Relaxed structures from a DFT study of Mn on Si's site at the 90° Shockley partial in Si (Fd-3m)

They can include metastable forms and reference structures, such as a clean host or a free molecule. Learned potentials proposed many of the starting structures, and made any amorphous part.

The defect in the dipole's cell (MnSi575, net moment 3 μB), relaxed in r2SCAN:
576
Lattice="18.8602 -18.9094 0.0129 21.0645 18.9094 -0.0214 0 0 15.3992" pbc="T T T"
Si 19.646 -16.15 0.021
Si 21.833 -15.346 0.02
Si 15.067 -13.011 0.012
Si 21.738 -12.989 0.014
Si 17.287 -12.207 0.014
Si 23.923 -12.157 0.012
Si 10.543 -9.889 0.008
Si 17.259 -9.842 0.011
Si 23.9 -9.815 0.008
Si 19.486 -9.054 0.01
Si 19.519 -6.693 0.011
Si 26.131 -6.691 0.001
Si 8.26 -5.886 0.008
Si 15.067 -5.904 0.004
Si 21.747 -5.901 0.008
Si 28.344 -5.922 0.023
Si 34.838 -3.663 0.006
Si 28.394 -3.574 0.03
Si 15.167 -3.536 0.003
Si 21.853 -3.542 0.008
Si 3.685 -2.756 0.02
Si 17.44 -2.76 0.005
Si 24.088 -2.749 0.001
Si 17.735 -0.409 0.013
Si 1.09 0.396 0.033
Si 19.973 0.396 -0.006
Si 20.245 2.746 0.006
Si 34.067 2.67 0.03
Si 7.34 2.792 0.002
Si 13.74 2.895 0.017
Si 29.232 3.447 -0.004
Si 22.49 3.546 0.006
Si 36.256 3.537 0.018
Si 15.948 3.605 0.007
Si 29.335 5.831 0.002
Si 16.01 5.941 0.01
Si 22.605 5.904 0.002
Si 31.595 6.611 -0.014
Si 18.222 6.707 0.003
Si 24.847 6.685 0.003
Si 11.642 9.067 -0.009
Si 18.247 9.053 0.006
Si 24.886 9.051 0.001
Si 13.848 9.829 0.025
Si 20.455 9.847 -0.002
Si 27.12 9.836 0.012
Si 20.425 12.201 -0.002
Si 27.101 12.209 0
Si 16.034 12.919 -0.002
Si 22.633 12.995 -0.005
Si 22.543 15.353 -0.005
Si 18.128 16.12 -0.002
Si 3.354 -0.397 0.082
Si 7.632 0.429 0.071
Si 13.83 12.163 0.059
Si 30.612 -2.855 0.162
Si 13.347 0.612 0.263
Si 31.19 -0.625 0.687
Si 11.134 0.617 1.255
Si 33.384 -0.628 1.687
Si 11.721 -3.43 1.804
Si 10.575 2.868 1.759
Si 18.422 -12.989 1.938
Si 25.023 -12.956 1.923
Si 13.892 -12.265 1.934
Si 20.629 -12.196 1.936
Si 13.889 -9.872 1.927
Si 20.597 -9.841 1.933
Si 27.186 -9.814 1.907
Si 9.429 -9.053 1.935
Si 16.129 -9.068 1.938
Si 29.404 -9.09 1.927
Si 22.806 -9.039 1.934
Si 29.402 -6.769 1.934
Si 16.165 -6.691 1.94
Si 22.836 -6.689 1.932
Si 9.436 -6.646 1.926
Si 18.413 -5.91 1.937
Si 25.052 -5.904 1.926
Si 11.687 -5.831 1.867
Si 25.145 -3.552 1.927
Si 4.837 -3.532 1.949
Si 18.518 -3.546 1.94
Si 33.767 -2.919 1.941
Si 20.769 -2.753 1.931
Si 14.057 -2.705 1.908
Si 21.041 -0.401 1.914
Si 27.618 -0.422 1.881
Si 23.31 0.391 1.866
Si 37.732 0.399 1.93
Si 23.593 2.742 1.922
Si 4.078 2.762 1.935
Si 16.958 2.755 1.937
Si 32.73 3.368 1.911
Si 19.183 3.544 1.934
Si 25.876 3.501 1.922
Si 6.228 3.611 1.906
Si 12.707 3.731 1.921
Si 32.716 5.784 1.911
Si 19.29 5.899 1.929
Si 25.973 5.874 1.917
Si 12.73 6.039 1.931
Si 14.944 6.741 1.935
Si 21.513 6.698 1.927
Si 8.341 6.772 1.862
Si 28.26 9.031 1.932
Si 14.951 9.069 1.947
Si 21.552 9.057 1.927
Si 17.154 9.839 1.933
Si 23.776 9.849 1.925
Si 17.125 12.178 1.937
Si 23.756 12.213 1.924
Si 19.315 12.982 1.926
Si 25.979 13.012 1.926
Si 19.225 15.331 1.924
Si 21.407 16.141 1.92
Si 21.098 18.5 1.934
Si 16.344 -16.152 1.955
Si 18.538 -15.345 1.952
Si 31.596 -6.01 2.023
Si 27.362 -2.778 1.957
Si 7.061 -2.706 1.956
Si 14.528 -0.375 2.009
Si 4.485 0.416 2.002
Si 16.745 0.399 1.961
Si 30.364 2.653 1.965
Si 28.236 6.632 1.95
Si 31.584 -3.685 2.1
Si 6.797 -0.339 2.107
Si 29.819 0.346 2.305
Si 11.233 -0.344 3.462
Si 34.27 0.332 3.695
Si 9.467 3.686 3.695
Si 26.089 -9.064 3.84
Si 12.774 -9.038 3.844
Si 12.792 -6.638 3.823
Si 24.079 -2.756 3.848
Si 10.661 -2.652 3.752
Si 24.297 -0.402 3.822
Si 36.58 -0.422 3.795
Si 26.516 0.374 3.773
Si 33.979 2.698 3.824
Si 13.678 2.783 3.827
Si 22.506 3.542 3.848
Si 36.207 3.526 3.836
Si 22.62 5.905 3.846
Si 9.447 6.011 3.765
Si 31.606 6.625 3.846
Si 24.866 6.688 3.841
Si 24.906 9.063 3.843
Si 27.146 9.862 3.849
Si 27.146 12.254 3.843
Si 22.622 12.987 3.846
Si 22.526 15.342 3.844
Si 18.116 16.141 3.844
Si 19.656 -16.145 3.876
Si 21.839 -15.34 3.874
Si 15.061 -13.017 3.857
Si 21.734 -12.989 3.863
Si 17.285 -12.217 3.861
Si 23.926 -12.191 3.858
Si 10.546 -9.879 3.858
Si 17.261 -9.852 3.858
Si 23.89 -9.847 3.856
Si 19.486 -9.061 3.858
Si 19.522 -6.701 3.857
Si 26.095 -6.736 3.851
Si 28.31 -6.032 3.856
Si 15.054 -5.874 3.863
Si 21.747 -5.904 3.856
Si 8.324 -5.809 3.861
Si 28.336 -3.724 3.865
Si 34.828 -3.623 3.893
Si 15.128 -3.496 3.869
Si 21.852 -3.549 3.852
Si 8.314 -3.392 3.853
Si 3.66 -2.763 3.865
Si 17.421 -2.745 3.867
Si 3.343 -0.403 3.873
Si 17.72 -0.395 3.922
Si 1.114 0.406 3.853
Si 13.429 0.424 3.901
Si 19.991 0.394 3.873
Si 20.259 2.746 3.856
Si 26.979 2.703 3.864
Si 7.295 2.894 3.857
Si 29.321 3.422 3.95
Si 15.892 3.554 3.856
Si 29.35 5.82 3.899
Si 15.985 5.907 3.859
Si 18.202 6.685 3.852
Si 11.639 6.777 3.853
Si 18.236 9.033 3.853
Si 11.636 9.097 3.86
Si 13.854 9.819 3.88
Si 20.442 9.837 3.851
Si 13.842 12.142 3.915
Si 20.416 12.192 3.851
Si 16.024 12.947 3.869
Si 30.47 -2.861 4.03
Si 7.707 0.604 4.123
Si 29.914 -0.606 4.526
Si 9.909 0.608 5.124
Si 27.699 -0.603 5.524
Si 10.443 2.853 5.628
Si 11.711 -3.438 5.738
Si 33.42 -0.432 5.724
Si 37.706 0.394 5.712
Si 8.355 6.753 5.715
Si 21.111 18.51 5.747
Si 16.295 -16.158 5.79
Si 18.505 -15.358 5.794
Si 18.411 -12.999 5.79
Si 25.022 -12.941 5.797
Si 13.937 -12.212 5.783
Si 20.62 -12.207 5.789
Si 20.587 -9.851 5.786
Si 13.913 -9.836 5.769
Si 27.194 -9.823 5.761
Si 9.429 -9.053 5.785
Si 16.149 -9.051 5.781
Si 22.795 -9.057 5.78
Si 29.399 -9.058 5.796
Si 9.435 -6.651 5.783
Si 16.181 -6.684 5.778
Si 22.819 -6.71 5.782
Si 29.398 -6.736 5.805
Si 31.602 -5.992 5.848
Si 18.426 -5.907 5.781
Si 25.03 -5.938 5.777
Si 11.681 -5.837 5.762
Si 25.095 -3.602 5.779
Si 4.823 -3.547 5.778
Si 18.534 -3.548 5.779
Si 27.305 -2.887 5.77
Si 20.785 -2.752 5.779
Si 33.709 -2.796 5.79
Si 7.033 -2.71 5.77
Si 14.018 -2.698 5.818
Si 21.066 -0.402 5.79
Si 4.327 0.41 5.823
Si 16.585 0.405 5.845
Si 23.306 0.404 5.772
Si 16.941 2.748 5.782
Si 4.085 2.774 5.785
Si 23.594 2.754 5.776
Si 19.173 3.537 5.773
Si 25.87 3.53 5.772
Si 32.855 3.503 5.787
Si 6.24 3.634 5.802
Si 12.654 3.586 5.755
Si 12.698 5.932 5.763
Si 19.287 5.894 5.774
Si 25.966 5.896 5.773
Si 32.779 5.876 5.772
Si 14.91 6.698 5.785
Si 21.513 6.69 5.769
Si 28.223 6.665 5.796
Si 14.933 9.039 5.802
Si 21.552 9.049 5.771
Si 28.255 9.051 5.779
Si 17.143 9.811 5.778
Si 23.775 9.839 5.767
Si 17.125 12.151 5.777
Si 23.752 12.203 5.766
Si 19.308 12.985 5.773
Si 25.971 13 5.764
Si 19.222 15.342 5.77
Si 21.409 16.147 5.769
Si 31.58 -3.668 5.907
Si 6.533 -0.374 5.883
Si 14.263 -0.336 5.947
Si 30.629 2.683 5.881
Si 31.233 0.377 6.181
Si 9.817 -0.374 7.309
Si 26.782 0.34 7.545
Si 10.411 -2.683 7.596
Si 24.457 -0.406 7.641
Si 34.522 0.37 7.61
Si 9.464 3.679 7.588
Si 9.439 6.003 7.642
Si 19.646 -16.149 7.717
Si 21.833 -15.345 7.718
Si 15.067 -13.001 7.716
Si 21.738 -12.988 7.714
Si 17.289 -12.205 7.717
Si 23.922 -12.157 7.713
Si 10.547 -9.87 7.715
Si 17.26 -9.839 7.713
Si 23.899 -9.815 7.709
Si 12.783 -9.058 7.697
Si 19.487 -9.052 7.712
Si 26.107 -9.031 7.687
Si 12.814 -6.672 7.674
Si 19.521 -6.692 7.712
Si 26.13 -6.691 7.702
Si 8.262 -5.887 7.708
Si 15.07 -5.9 7.705
Si 21.749 -5.9 7.709
Si 28.342 -5.921 7.726
Si 28.39 -3.574 7.735
Si 34.815 -3.639 7.686
Si 8.189 -3.512 7.698
Si 15.168 -3.533 7.704
Si 21.857 -3.541 7.709
Si 3.685 -2.755 7.718
Si 17.442 -2.758 7.704
Si 24.093 -2.748 7.702
Si 17.737 -0.409 7.712
Si 36.732 -0.414 7.667
Si 1.092 0.398 7.73
Si 19.976 0.395 7.693
Si 20.242 2.746 7.698
Si 27.015 2.703 7.665
Si 34.004 2.702 7.724
Si 7.341 2.792 7.702
Si 13.738 2.895 7.716
Si 29.326 3.444 7.749
Si 22.485 3.546 7.69
Si 36.219 3.543 7.71
Si 15.946 3.605 7.706
Si 29.352 5.839 7.712
Si 16.01 5.94 7.709
Si 22.605 5.904 7.696
Si 31.606 6.638 7.698
Si 11.643 6.746 7.684
Si 18.221 6.706 7.701
Si 24.847 6.687 7.693
Si 11.641 9.07 7.693
Si 18.248 9.051 7.703
Si 24.886 9.053 7.695
Si 13.846 9.833 7.728
Si 20.454 9.848 7.696
Si 27.119 9.844 7.698
Si 20.426 12.202 7.695
Si 27.101 12.214 7.692
Si 16.024 12.936 7.69
Si 22.633 12.996 7.693
Si 22.543 15.354 7.692
Si 18.11 16.131 7.692
Si 3.356 -0.396 7.781
Si 7.634 0.429 7.771
Si 13.826 12.168 7.763
Si 30.602 -2.838 7.869
Si 13.347 0.611 7.963
Si 31.139 -0.591 8.379
Si 11.134 0.617 8.955
Si 33.352 -0.617 9.367
Si 11.721 -3.429 9.506
Si 10.576 2.868 9.46
Si 16.336 -16.153 9.637
Si 18.533 -15.346 9.642
Si 18.421 -12.99 9.64
Si 25.024 -12.955 9.623
Si 13.89 -12.265 9.64
Si 20.628 -12.196 9.638
Si 13.889 -9.871 9.631
Si 20.598 -9.84 9.634
Si 27.188 -9.812 9.608
Si 16.129 -9.068 9.64
Si 29.404 -9.084 9.629
Si 9.429 -9.049 9.642
Si 22.806 -9.038 9.635
Si 29.403 -6.762 9.638
Si 16.166 -6.691 9.641
Si 22.838 -6.688 9.634
Si 9.436 -6.643 9.63
Si 18.413 -5.91 9.638
Si 25.054 -5.901 9.628
Si 11.687 -5.829 9.569
Si 4.837 -3.532 9.647
Si 18.518 -3.545 9.64
Si 25.147 -3.549 9.631
Si 33.758 -2.906 9.63
Si 20.77 -2.752 9.63
Si 14.057 -2.704 9.608
Si 21.046 -0.401 9.613
Si 27.619 -0.415 9.595
Si 23.317 0.391 9.563
Si 37.726 0.398 9.612
Si 23.583 2.744 9.601
Si 4.079 2.763 9.633
Si 16.958 2.754 9.634
Si 19.183 3.544 9.629
Si 25.857 3.508 9.582
Si 6.229 3.612 9.605
Si 12.708 3.731 9.622
Si 32.712 5.791 9.624
Si 19.291 5.899 9.626
Si 25.966 5.882 9.606
Si 12.731 6.039 9.631
Si 14.945 6.74 9.634
Si 21.513 6.698 9.622
Si 28.22 6.668 9.627
Si 8.341 6.774 9.563
Si 14.952 9.067 9.645
Si 21.552 9.057 9.623
Si 28.252 9.054 9.619
Si 17.154 9.84 9.626
Si 23.776 9.849 9.62
Si 17.125 12.18 9.623
Si 23.756 12.213 9.62
Si 19.314 12.984 9.62
Si 25.979 13.012 9.622
Si 19.222 15.333 9.612
Si 21.405 16.142 9.615
Si 21.094 18.5 9.625
Si 31.594 -5.996 9.728
Si 27.364 -2.771 9.662
Si 7.061 -2.706 9.655
Si 14.528 -0.375 9.709
Si 4.486 0.416 9.7
Si 16.745 0.399 9.66
Si 32.719 3.376 9.651
Si 31.577 -3.667 9.806
Si 6.797 -0.339 9.806
Si 30.347 2.68 9.776
Si 29.811 0.367 10.045
Si 11.233 -0.343 11.162
Si 34.286 0.307 11.376
Si 9.467 3.686 11.395
Si 26.096 -9.053 11.54
Si 12.768 -9.046 11.548
Si 12.79 -6.643 11.525
Si 24.077 -2.753 11.549
Si 10.66 -2.651 11.453
Si 24.3 -0.399 11.526
Si 36.593 -0.431 11.483
Si 1.112 0.405 11.546
Si 26.517 0.386 11.483
Si 26.903 2.732 11.539
Si 34.014 2.666 11.52
Si 13.681 2.782 11.527
Si 22.502 3.543 11.536
Si 36.228 3.517 11.533
Si 22.617 5.906 11.542
Si 9.448 6.011 11.464
Si 24.86 6.691 11.535
Si 18.237 9.034 11.549
Si 24.903 9.066 11.54
Si 20.444 9.836 11.549
Si 27.142 9.869 11.546
Si 20.417 12.191 11.546
Si 27.144 12.258 11.543
Si 22.623 12.985 11.544
Si 22.525 15.341 11.54
Si 18.126 16.133 11.538
Si 19.655 -16.146 11.568
Si 21.838 -15.339 11.57
Si 15.056 -13.028 11.559
Si 21.737 -12.987 11.562
Si 17.281 -12.221 11.563
Si 23.929 -12.186 11.558
Si 10.541 -9.893 11.565
Si 17.259 -9.856 11.559
Si 23.896 -9.841 11.556
Si 19.485 -9.063 11.559
Si 19.521 -6.702 11.557
Si 26.107 -6.721 11.552
Si 28.324 -6.005 11.56
Si 15.051 -5.877 11.564
Si 21.746 -5.903 11.556
Si 8.323 -5.807 11.562
Si 28.357 -3.687 11.573
Si 34.84 -3.637 11.57
Si 15.126 -3.498 11.57
Si 21.851 -3.548 11.552
Si 8.313 -3.391 11.553
Si 3.66 -2.765 11.563
Si 17.419 -2.746 11.566
Si 3.342 -0.405 11.57
Si 17.72 -0.396 11.621
Si 13.429 0.424 11.6
Si 19.991 0.394 11.57
Si 20.257 2.747 11.551
Si 7.295 2.894 11.557
Si 15.896 3.554 11.556
Si 15.988 5.906 11.558
Si 29.304 5.872 11.576
Si 31.586 6.605 11.557
Si 18.204 6.685 11.55
Si 11.64 6.776 11.552
Si 11.637 9.097 11.559
Si 13.855 9.818 11.578
Si 13.844 12.141 11.61
Si 16.031 12.937 11.557
Si 30.492 -2.805 11.747
Si 29.169 3.513 11.669
Si 7.706 0.604 11.823
Si 29.96 -0.514 12.293
Si 9.908 0.608 12.824
Si 27.719 -0.568 13.242
Si 10.444 2.853 13.327
Si 11.71 -3.439 13.438
Si 33.523 -0.516 13.423
Si 37.712 0.386 13.409
Si 8.356 6.754 13.414
Si 21.116 18.507 13.444
Si 16.312 -16.165 13.489
Si 18.516 -15.36 13.493
Si 18.413 -13.001 13.489
Si 25.023 -12.941 13.496
Si 13.903 -12.259 13.482
Si 20.622 -12.206 13.488
Si 13.896 -9.868 13.469
Si 20.589 -9.85 13.486
Si 27.195 -9.822 13.46
Si 9.424 -9.056 13.486
Si 16.135 -9.069 13.481
Si 22.797 -9.054 13.48
Si 29.4 -9.058 13.494
Si 9.433 -6.653 13.483
Si 16.172 -6.697 13.477
Si 22.823 -6.706 13.482
Si 29.402 -6.734 13.504
Si 31.607 -5.994 13.542
Si 18.419 -5.914 13.48
Si 25.035 -5.929 13.476
Si 11.679 -5.838 13.462
Si 18.528 -3.553 13.479
Si 25.102 -3.59 13.479
Si 4.821 -3.549 13.479
Si 27.312 -2.859 13.473
Si 33.754 -2.857 13.494
Si 20.779 -2.754 13.479
Si 7.031 -2.709 13.47
Si 14.017 -2.699 13.518
Si 21.059 -0.404 13.489
Si 4.323 0.409 13.522
Si 16.585 0.405 13.545
Si 23.296 0.404 13.47
Mn 30.556 2.576 13.482
Si 16.946 2.748 13.484
Si 4.082 2.774 13.483
Si 23.567 2.756 13.475
Si 32.887 3.35 13.5
Si 19.179 3.537 13.474
Si 25.827 3.541 13.469
Si 6.237 3.633 13.5
Si 12.656 3.585 13.454
Si 32.739 5.772 13.471
Si 12.7 5.931 13.462
Si 19.288 5.896 13.475
Si 25.951 5.905 13.473
Si 14.912 6.697 13.484
Si 21.515 6.689 13.47
Si 28.204 6.686 13.496
Si 14.935 9.036 13.499
Si 21.552 9.048 13.471
Si 28.245 9.063 13.482
Si 17.146 9.809 13.476
Si 23.776 9.837 13.469
Si 17.128 12.148 13.473
Si 23.75 12.201 13.467
Si 19.312 12.98 13.471
Si 25.971 12.996 13.468
Si 19.228 15.335 13.468
Si 21.413 16.144 13.467
Si 31.598 -3.668 13.601
Si 6.53 -0.374 13.583
Si 14.263 -0.336 13.646
Si 31.439 0.364 13.933
Si 9.816 -0.374 15.008
Si 26.759 0.346 15.247
Si 10.41 -2.683 15.295
Si 24.443 -0.406 15.341
Si 34.567 0.339 15.326
Si 9.463 3.679 15.286
Si 9.439 6.002 15.341
Si 12.777 -9.069 15.393
Si 26.107 -9.031 15.385
Si 12.811 -6.679 15.372
Si 8.187 -3.512 15.397
Si 36.768 -0.427 15.378
Si 26.956 2.709 15.365
Si 11.643 6.744 15.382
